{"formula": "Si₃N₄ (amorphous, surface NH₂: 4.3 nm⁻², surface NH: 4.3 nm⁻²)", "case": "etch step (*N)Si(OH)3 + H2O(g) → *NH + Si(OH)4(g) (H2O breaking the last Si-N back bond; once the site has reacted with 2 H2O), reacting Si initially has nearest neighbors O at 1.62, 1.64 and 1.64 Å and N at 1.75 Å and loses its bond to the one at 1.75 Å, 1.16 nm² cell", "xc": "transition-state theory on HSE06-D3(BJ)//r²SCAN+rVV10 with a ωB97M-V cluster correction", "remark": "r2SCAN+rVV10 missed its lab check on barriers; its edge-sharing tetrahedra may be unusually reactive; one patch of a glass that a learned potential made; one site of one small amorphous model; the surface is metastable, as it has a lower form", "base-10 logarithm of the reaction rate in s⁻¹ per unoccupied site, starting from the gaseous reactant at 1 Torr and 25 °C": -19.0, "base-10 logarithm of the reaction rate in s⁻¹ per unoccupied site, starting from the gaseous reactant at 1 Torr and 250 °C": -10.0, "base-10 logarithm of the reaction rate in s⁻¹ per unoccupied site, starting from the gaseous reactant at 1 Torr and 600 °C": -5.1, "log base 10 of the per-second reaction rate constant of the adsorbed species at 25 °C": -15.8, "log base 10 of the per-second reaction rate constant of the adsorbed species at 250 °C": -3.9, "log base 10 of the per-second reaction rate constant of the adsorbed species at 600 °C": 2.4}
{"formula": "amorphous SiO₂ with 4.1 OH groups/nm²", "case": "C atom (in CF2; bonded to 2 F, and to O and Si of the surface) of reacted CF2 (inserted into a surface Si-O bond), θ = 0.69 nm⁻²", "xc": "r²SCAN on r²SCAN+rVV10 geometries", "remark": "one small patch, and a learned potential made the glass; the surface is metastable, as it has a lower form; other products may be lower", "ground-state partial charge on C from Bader analysis [e]": 1.19, "Bader atomic charge q(C) in the core-hole final state, hole charge counted [e]": 0.55, "extra electrons in the adsorbate's Bader volumes with the core hole relative to the ground state (overestimate of charge transfer)": 0.79}
{"formula": "the transition state of the gas-phase reaction CH3CH2SH + Si(OCH3)(OSiH3)3 → Si(OH)(OSiH3)3 + CH3CH2SCH3", "case": "singlet path; second reactant: a molecular model of a methoxy group; surface modeled: silica", "xc": "ωB97X-D3(BJ)", "magnitude of ν_imag [1/cm]": 736, "total Hirshfeld charge of the reactant 1 fragment [e]": -0.13}
{"formula": "monoclinic HfO2", "sg": "P21/c", "case": "As on O's site, charge -1, on the O site with 3 Hf at 2.04 to 2.14 Å, atom: As with 5 Hf at 2.43 to 3.07 Å and 8 O at 2.73 to 3.07 Å, part of the defect", "xc": "HSE06 ΔSCF on r²SCAN geometries", "remark": "such values missed their lab check", "As 3d core-level shift with respect to As_Hf in the +1 charge state [eV]": -6.74}
{"formula": "gas-phase dissociative electron attachment e⁻ + ZrCl4(NCMe) → ZrCl4⁻ + MeCN", "case": "NCMe: acetonitrile", "xc": "ωB97M-V//ωB97X-D3(BJ)", "remark": "not checked against measurements", "0 K thermochemical threshold energy [eV]": -0.97}
{"formula": "SiH₂Cl₂(ads) on CoSi₂(111) with Si termination and a precoverage of 16.1 Si/nm²", "case": "in-plane cell area 1.12 nm²", "xc": "optB88-vdW//rev-vdW-DF2", "remark": "the same calculation in rev-vdW-DF2 missed its lab check on clean surfaces", "adsorption energy E_ads (negative = bound) [eV]": -0.41, "shift in adsorption energy vs. the clean surface (positive if weaker) [eV]": 0.03}
{"formula": "monoclinic ZrO2", "sg": "P21/c", "case": "Sb on Zr's site", "xc": "DD-RSH-CAM", "remark": "this method missed its lab check", "q_max (stable charge states) [e]": 1, "lowest stable charge state [e]": -1}
{"formula": "reduced-density amorphous InGaZnO₄ (ρ = 4.75 g cm⁻³)", "case": "O atom (neighbours Ga at 1.90 Å (which has 4 O), In at 2.10 Å (4 O), In at 2.11 Å (4 O); 2.5 Å from the defect) at an O vacancy holding one H (charge +1; as H on metal; the missing O was bonded to 2 In and 1 Ga; nearest metals Ga at 1.9 Å, In at 2.1 Å, In at 2.5 Å, Ga at 3.3 Å and In at 3.7 Å)", "xc": "LAK on r²SCAN geometries", "remark": "such values missed their lab check; a learned potential made the glass", "¹⁷O quadrupolar coupling constant C_Q [MHz]": 5.40, "ηQ": 0.23}
{"formula": "SiO₂/4H-SiC(112̄0) structure after nitridation", "case": "Si atom (bonded to 4 O at 1.58 to 1.61 Å; 2.0 Å into the amorphous SiO2 from the interface) in a stack", "xc": "r²SCAN ΔSCF on HSE06 geometries", "remark": "atoms' shifts narrowly missed their lab check; one small model of the interface; the frozen core made Si's shifts 12% too large in test molecules; includes this model's interface dipole", "Si 2p XPS peak shift toward higher binding energy from the average position inside the 4H-SiC [eV]": 2.30}
{"formula": "rutile SnO₂", "sg": "P4₂/mnm", "case": "Hᵢ-Vac_O pair, global-minimum configuration found for each charge state", "xc": "r²SCAN", "remark": "the pair may not be bound; not checked against measurements", "Ω_rel for q = +3 with EF at the valence-band maximum [Å^3]": 3.7, "relaxation volume for q = +3, EF at the CBM [Å^3]": 29.4, "change in formation energy per unit tensile biaxial strain in the (001) plane for charge state +3 with the Fermi level at the valence band maximum [meV/%]": 12, "rate of change of the formation energy with uniaxial-stress tensile strain along [100], q = +3, Fermi energy at the valence band edge, lowest value over orientations [meV/%]": -24, "maximum strain derivative of the defect formation energy over orientations, uniaxial tension along [100], charge state +3, Fermi level at the VBM [meV/%]": 29}
{"formula": "otherwise H-passivated 4H-SiC(0001)", "case": "reaction SiH2(g) + CH3* → CH2(SiH3)* (insertion in a surface bond) at a surface Si atom, with an H-terminated Si neighbour, 0.98 nm² supercell", "xc": "rev-vdW-DF2//r²SCAN+rVV10", "remark": "not checked against measurements", "activation energy from the adsorbed state [eV]": 0.74, "ΔE‡_rev [eV]": 2.71}
{"formula": "amorphous oxide with a metal composition of In:Ga:Zn = 2:2:1", "case": "In atom (bonded to 5 O at 2.11 to 2.18 Å), no defects, quench #8", "xc": "r²SCAN with semicore states", "remark": "such values missed their lab check, which had only other elements; a learned potential made the glass", "C_Q(¹¹⁵In) [MHz]": -122}